Simulation summary

MnWO₄ [P2/c, no. 13] by PBEsol+U, on the crystal relaxed again in that, with a U of 3.9 eV on Mn and 6.2 eV on W (remark: the highest polar mode's) → TO phonon at Γ 837 cm⁻¹
wurtzite BeO by r2SCAN+rVV10 (remark: the highest polar mode's) → TO phonon at Γ 742 cm⁻¹; vs measured: zone-centre TO phonon 725 cm⁻¹ (wurtzite, single crystal, E1)
Si by PBE+D3 → TO phonon at Γ 517 cm⁻¹, LO phonon at Γ 517 cm⁻¹; vs measured: zone-centre TO phonon 520 cm⁻¹ (bulk, zero pressure, Raman), zone-centre LO phonon 15.69 THz (diamond)
B2 CsCl by PET-MAD, harmonic, on a structure that the potential relaxed and DFT didn't → TO phonon at Γ 94.7 cm⁻¹; vs measured: zone-centre TO phonon 99 cm⁻¹ (infrared reflectivity oscillator fit)
perovskite KCoF3 [Pm-3m] by B3LYP (remark: the highest polar mode's) → TO phonon at Γ 217 cm⁻¹
wulfenite (PbMoO₄) [I4₁/a, no. 88] by DFT (LDA) (remark: the highest polar mode's) → TO phonon at Γ 769 cm⁻¹
orthorhombic Sb2Se3 [Pnma] by revPBE+D3 (remark: the highest polar mode's) → TO phonon at Γ 215 cm⁻¹
zinc-blende AlP [F-43m] by HSE06+D3 → TO phonon at Γ 460 cm⁻¹; vs measured: zone-centre TO phonon 439 cm⁻¹ (sphalerite, 298 K)
scheelite-type CaWO₄ by revPBE+D3 (remark: the highest polar mode's) → TO phonon at Γ 775 cm⁻¹
portlandite (Ca(OH)₂) by DFT (LDA) (remark: the highest polar mode's) → TO phonon at Γ 3626 cm⁻¹
rock-salt LiBr [Fm-3m, no. 225] by PET-MAD, harmonic, on a structure that the potential relaxed and DFT didn't → TO phonon at Γ 158 cm⁻¹; vs measured: zone-centre TO phonon 170.9 cm⁻¹ (300 K)
tetragonal BiOCl [P4/nmm] by BLYP (remark: it relaxed far from the starting structure; the highest polar mode's) → TO phonon at Γ 483 cm⁻¹
rock-salt TiN [Fm-3m] by r2SCAN0 → TO phonon at Γ 554 cm⁻¹
zinc-blende InSb [F-43m] by DFT-HSE06 → TO phonon at Γ 177 cm⁻¹; vs measured: zone-centre TO phonon 185 cm⁻¹ (zincblende, k = 0)
anatase TiO₂ [I4₁/amd, no. 141] by HSE06+D3 (remark: the highest polar mode's) → TO phonon at Γ 448 cm⁻¹
ferroelectric NaNO₂ by revPBE (remark: the highest polar mode's) → TO phonon at Γ 1300 cm⁻¹
zinc-blende ZnS [F-43m, no. 216] by DFT (LDA) → TO phonon at Γ 291 cm⁻¹; vs measured: zone-centre TO phonon 278 cm⁻¹ (zincblende, Raman)
cubic BAs by optB86b-vdW → TO phonon at Γ 681 cm⁻¹; vs measured: zone-centre TO phonon 695 cm⁻¹ (zinc blende, Raman scattering)
rock-salt EuSe by RPBE → TO phonon at Γ 119 cm⁻¹; vs measured: zone-centre TO phonon 134 cm⁻¹ (cubic, 2 K, IR measurement)
chalcopyrite AgGaS2 [I-42d] by r2SCAN0 (remark: the highest polar mode's) → TO phonon at Γ 375 cm⁻¹
PtSe₂ [P-3m1, no. 164] by revPBE (remark: it relaxed far from the starting structure; the highest polar mode's) → TO phonon at Γ 220 cm⁻¹
xenotime YPO₄ [I4₁/amd, no. 141] by BLYP (remark: the highest polar mode's) → TO phonon at Γ 987 cm⁻¹
cubic SrTiO3 [Pm-3m] by r2SCAN+D3 (remark: the highest polar mode's) → TO phonon at Γ 545 cm⁻¹
K₂CrO₄ [Pnma, no. 62] by revPBE+D3 (remark: the highest polar mode's) → TO phonon at Γ 938 cm⁻¹